the pre-reaction complex of the gas-phase ligand exchange TiF$_4$ + SiH$_3$N(CH$_3$)$_2$ → Ti(N(CH$_3$)$_2$)F$_3$ + SiH$_3$F (spin multiplicity 1) was studied in ωB97X-D3(BJ), where its Ti-F internuclear distance for the bond broken in going from reactants to products equals 1.78 Å, its Mayer bond order of the Ti–F bond broken in the reaction equals 0.89, its Si-N internuclear distance for the bond broken in going from reactants to products equals 1.79 Å, its Mayer bond order of the Si–N bond broken in the reaction equals 0.87, its d(Ti–N) for the bond formed by the reaction equals 2.31 Å and its MBO(Ti–N) for the bond formed during the reaction equals 0.37.
The point defect W$_{Si}$ in silicon (uncharged, 2 unpaired e⁻) was studied in DFT (r2SCAN), where its distance of the tungsten atom from its nominal lattice position equals 0.00 Å.
2,2,6,6-tetramethyl-3,5-heptanedione (enol) adsorbed on TiN(111), with a full layer of O in the places of the next N (coverage 0.68 × 10¹⁴ cm⁻², molecular state) was studied in vdW-DF2 (remark: not checked against measurements; an idealized termination; a bond of the surface opens), where its E$_{ad}$ (negative values indicate attraction to the surface) equals -1.84 eV.
The reaction Zr(OCH3)2* + F* + Si(CH3)3(OCH3)(g) → Zr(OCH3)3* + SiF(CH3)3(g) at a top Zr atom (originally bonded to already come out onto the surface, 6.4 Å from its site, and has 6 F) on m-ZrO$_2$(-111) fluorinated to 18.0 F per nm² (surface: rebuilt, cell area: 1.33 nm²) was studied in HSE06-D3(BJ)//r2SCAN+rVV10 (remark: not checked against measurements; includes a rearrangement of the surface; the surface has many rebuilt forms, and lower ones may exist; the surface is metastable, as it has a lower form), where its reaction energy for uptake of the ligand equals -0.32 eV.
Within CCSD(T)//PBE0-D3(BJ), the gas-phase reaction ZrCl3(NEtMe) → ZrHCl3 + MeN=CHMe (remark: not checked against measurements; the saddle lies below the separated products) is found to have a one-step activation enthalpy at 298 K of 170.0 kJ/mol.
Within hybrid DFT (HSE06), the (H$_{i}$ + Zn$_{Ga}$) complex in IGZO [P2/m, monoclinic] (row-ordered Ga/Zn, q = +1, S = 1/2, approximately C1 symmetry) is found to have a spin population summed over all Ga atoms of -0.01 electrons, a spin population summed over all H atoms of 0.00 electrons, a spin population summed over all In atoms of -0.01 electrons, a spin population summed over all O atoms of 1.00 electrons and a spin population summed over all Zn atoms of 0.02 electrons.
Within r2SCAN+rVV10, polar orthorhombic (Pca21) HfO2 with Ce on 12.5% of the cation sites ((111) film at -2% biaxial strain, one quasi-random Hf28Ce4O64 cell, single domain, axis 1 the long one and 3 along the polarization as counted from fluorite) (remark: not checked against measurements) is found to have a d33,f (clamped film, out-of-plane) of -3.36 pm/V.
A surface Hf atom (bonded to 6 O, and to O of the adsorbate; 3.3 Å below the adsorbate-free surface's top heavy atom) beside intact adsorbed CF3COOH on HfO$_2$ (amorphous, 6.7 surface OH per nm²) (adsorbed at an areal density of 0.84/nm²) was studied in HSE06 ΔSCF on r2SCAN+rVV10 geometries (remark: its lab check passed, but had no case like this; one small patch, and a learned potential made the glass; at best metastable, as a reacted form is lower; a bond of the surface opens; less sure for a transition metal in a compound), where its E$_B$(Hf 4f7/2) − E$_B$(substrate Hf 4f7/2) equals 0.19 eV.
Within r2SCAN+rVV10//rev-vdW-DF2, *CH$_3$NHCH → *CH$_3$NHC + *H over Co(0001) (remark: not checked against measurements) is found to have a reaction energy at infinite separation of the adsorbed species of -0.45 eV.
Within r2SCAN-D4/SMD//B3LYP-D4 with no outer waters, the aqueous half-reaction [Co(OH)4(H2O)2]⁻ + H⁺ + e⁻ ⇌ [Co(OH)3(H2O)]⁻ + 2 H2O (remark: the same calculation in ωB97M-V/SMD missed its lab check; the method's mean absolute error on like measurements is 0.26 V) is found to have a standard electrode potential vs SHE of 0.97 V.
Within r2SCAN+rVV10, a free-standing (100) film of 8 cation layers cut from tetragonal (P42/nmc) ZrO2 (indexed on a 3.6 × 3.6 × 5.2 Å cell, with 1 × (O replaced by 2 F) on each face per 37 Å² cell) (remark: not checked against measurements; it may have no barrier to the lower form; only metastable) is found to have a mean QTAIM charge of the cations in cation plane 1 from the surface (top and bottom averaged) of 2.67 e, a mean QTAIM charge of the cations in cation plane 2 from the surface (top and bottom averaged) of 2.69 e, a mean QTAIM charge of the cations in cation plane 3 from the surface (top and bottom averaged) of 2.68 e and a mean QTAIM charge of the cations in cation plane 4 from the surface (top and bottom averaged) of 2.69 e.
A surface Zn atom (bonded to 4 O, and to N of the adsorbate; 0.7 Å below the adsorbate-free surface's top heavy atom) beside the adsorbed product of the step O-H* + Sn(NMe2)4 → O-Sn(NMe2)3* + HNMe2 on (0001)-oriented wurtzite-phase ZnO, surface-hydroxylated to 5.6 bridging OH groups/nm² (adsorbed at an areal density of 0.92/nm²) was studied in r2SCAN ΔSCF on r2SCAN+rVV10 geometries (remark: its lab check passed, but had no case like this; the slab has an unscreened polarization field; the slab's own field lowers the top's lines by roughly 0.2 eV against the substrate's; the product may have lower forms), where its E$_B$(Zn 2p3/2) − E$_B$(substrate Zn 2p3/2) equals 0.09 eV and its initial-state part of BE(Zn 2p3/2) − BE(substrate Zn 2p3/2) equals -0.26 eV.
the gas-phase dissociative electron attachment e⁻ + ZnMePh → ZnMe + Ph⁻ was studied in PBE0-D3(BJ)//ωB97X-D3(BJ) (remark: not checked against measurements), where its minimum energy thermochemically required for the reaction at 0 K equals 2.48 eV.
Within r2SCAN+rVV10, halite-type AlN with lanthanum replacing 4.17% of the host cations (σ = 0, single SQS configuration, Al$_{46}$La$_2$N$_{48}$) (remark: this method missed its lab check) is found to have a ΔE relative to wurtzite of 429.6 meV per formula unit.
Within transition-state theory on rev-vdW-DF2//r2SCAN+rVV10, the reaction Ru(tmm)(CO)3 → C7H5O3Ru* + H* (by C-H scission; Ru(tmm)(CO)3 = tricarbonyl(trimethylenemethane)ruthenium) at a full inhibitor layer of butylphosphonic acid (bound by BuPO3H2 → PC4H10O3* + ½ H2; 5.9 per nm²) on Mo (110), bare (supercell area 1.54 nm², p$_{gas}$ = 10 Pa) (remark: not checked against measurements; from a constrained structure, not a true saddle; the final products' energy is unknown; with estimated vibrations) is found to have a log10 of the net rate per site in s⁻¹ at 150 °C, for this reaction in the absence of competing ones of -120.7, a log10 of the net rate per site in s⁻¹ at 250 °C, for this reaction in the absence of competing ones of -98.2 and a log10 of the net rate per site in s⁻¹ at 350 °C, for this reaction in the absence of competing ones of -82.9.
the reaction Si(CH3)(N(C(CH3)(NCH3))(CH3))* → SiN(C(CH3)(NCH3))(CH3)* + CH3* on Ru(0001) was studied in RPBE//rev-vdW-DF2, where its reaction barrier measured from the adsorbed reactant equals 1.33 eV.